First-principles data

According to r2SCAN, Mg7Au2 (P-3m1) has an Au-site V$_{zz}$ of 9.28 ×10²¹ V/m², an Au-site field-gradient asymmetry parameter of 0.00, a magnitude of C$_Q$(Au) of 123 MHz and a highest ν$_{NQR}$(Au) of 61.4 MHz.